At the PBEsol level, an O(C) center (next to 2 Hf and 4 Ti) in tetragonal ordered Hf₀.₅Ti₀.₅C [P4/mmm] (1 in 16) shows a DOS within ~0.4 eV of EF of 0.200 states/eV per atom.